DFT results

Calculations on *CHCHC(C)O → *CCHC(C)O + *H over Mo(321) with rev-vdW-DF2 (remark: not checked against measurements) yield a reaction energy relative to isolated adsorbed species, without coadsorbate interactions of -0.33 eV. With r2SCAN+rVV10, we obtain for La-Ta co-doped m-ZrO₂ (P21/c), 6.25 cat% La and 6.25 cat% Ta (no applied stress, one SQS realization with cell contents Zr₂₈La₂Ta₂O₆₄) an O effective coordination number of 3.3 and a mean interatomic distance from O to its bonded neighbors of 2.143 angstrom. With r2SCAN meta-GGA, we obtain for a Zn atom (bonded to 4 O; 3.73 Å from the defect) at an O vacancy (charge 0; the missing O was bonded to 1 In, 1 Ga and 2 Zn; nearest metals Ga at 1.6 Å, In at 1.7 Å, Zn at 2.4 Å, Zn at 2.5 Å and Zn at 3.5 Å) in amorphous In-Ga-Zn oxide (In:Ga:Zn = 4:1:1) (remark: not checked against measurements; a learned potential made the glass; with the core hole its sign may differ) a Zn 1s XPS binding energy shift (initial-state approximation) referenced to the mean of all Zn sites in the defect-free film of 0.36 eV and a ΔEB(Zn 1s, initial state) with respect to the same site in the defect-free cell of 0.53 eV. With RPBE ΔSCF on r2SCAN+rVV10 geometries, we obtain for a C atom (in C5MoO5; bonded to O and Mo, and to 2 Ru and Al of the surface) of reacted Mo(CO)6 (split into C5MoO5 (on Al and Ru) and CO (on Al and Ru)) on clean RuAl(110) (1.00 nm⁻² coverage) (remark: not checked against measurements; other products may be lower) a C 1s core-level shift (work function of the adsorbate-free surface added) with respect to C bound to O and Mo in gaseous molybdenum hexacarbonyl of -3.45 eV. With r2SCAN ΔSCF, we obtain for Mg on Zn's site next to interstitial O in InGaZnO4 [P2/m] (Ga and Zn ordered in rows, charge -2, atom: O with 1 Ga at 1.87 Å, 2 Zn at 1.96 to 2.16 Å, 1 Mg at 2.14 Å and 1 O at 2.39 Å, part of the defect) (remark: such values missed their lab check) an O 1s core-level binding energy shift relative to the average over O sites in the perfect crystal of -2.19 eV, an initial-state contribution to the O 1s core-level shift relative to the average over O sites in the perfect crystal of -2.25 eV and a final-state relaxation contribution to the O 1s BE shift from the perfect-lattice O site average of 0.06 eV. With PBE0-D3(BJ)/SMD//B3LYP-D4 with no outer waters, we obtain for the aqueous equilibrium [Ti(H2O)7]⁴⁺ + Cl⁻ ⇌ [TiCl(H2O)5]³⁺ + 2 H2O (remark: the same calculation in ωB97M-V/SMD missed its lab check; the method's mean absolute error on like measurements is 8.8 log units) a log stability constant (log₁₀ K) at 25 °C of 18.5. Calculations on Al₅Mo [R3̄c] with r2SCAN meta-GGA (remark: not checked against measurements) yield a fraction of the Fermi surface area on open sheets of 97 % and a contribution of closed electron sheets to the total Fermi surface area of 3 %. Calculations on the reaction Rh(Me-amd)(CO)2(g) + 6 N2O(g) → Rh(s) + 4 CO2(g) + 2 HCN(g) + 7/2 H2(g) + 6 N2(g) (Me-amd: N,N'-dimethylacetamidinate) with CCSD(T) with measured sublimation enthalpies yield a 298 K reaction enthalpy of -16.52 eV. With ωB97X-D3(BJ), we obtain for SnCl₄ + SiH₂I₂ → SnCl₃I + SiH₂ClI (gas-phase ligand exchange) a length of the reacting Sn–Cl bond in the first reactant of 2.28 angstrom, a MBO of the reacting Sn–Cl bond in reactant 1 of 1.04, a net charge on the Sn atom in reactant 1 by Hirshfeld partitioning of 0.56 e, a bond distance d(Si–I) (reactant 2, reacting bond) of 2.41 angstrom, a Mayer bond order (MBO) of the reactive Si–I bond in the second reactant of 1.18 and a charge on the silicon centre in the second reactant by Hirshfeld partitioning of 0.24 e. Calculations on H₂O(ad) + O(ad) → 2 OH(ad) on (0001)-oriented Co with harmonic transition-state theory on RPBE//rev-vdW-DF2 (remark: a lower minimum lies just before the saddle) yield a log10 of the forward rate constant in s⁻¹ at 200 °C, per site at unit coverages of 8.8, a log10 of the forward rate constant in s⁻¹ at 300 °C, per site at unit coverages of 9.4 and a log10 of the forward rate constant in s⁻¹ at 400 °C, per site at unit coverages of 9.7. With DFT-LDA, we obtain for anatase-phase TiO₂ in which 1 La and 1 P replace Ti atoms in a cell of 8 formula units (most stable configuration found, fully relaxed cell, P1 symmetry, ideal anatase axes with a ≤ b) (remark: not checked against measurements; the anatase cell is probably only metastable; the anatase cell is partly reconstructed; includes local shifts around the defects) an average polar shift of Ti in the a direction of 0.084 angstrom, an average polar shift of Ti in the b direction of 0.070 angstrom, a site-averaged Ti polar displacement δc of 0.048 angstrom and an ionic polarization P_ion (nominal charges) of 63.2 μC/cm². With ωB97X-D3(BJ), we obtain for gaseous P(NH2)2⁺ (singlet, cation of: diamidophosphorus) a ZPE of 1.501 eV, a smallest harmonic wavenumber of 375 1/cm and a highest normal-mode frequency (harmonic) of 3645 1/cm.